Compound  Symmetry  Functional  Result
Al displaced from its lattice site in AlN  -  DFT (PBEsol)  energy of the Frenkel pair 10.1 eV
LuSI  No. 59  r²SCAN+rVV10  magnetic moment 0.0 μB per atom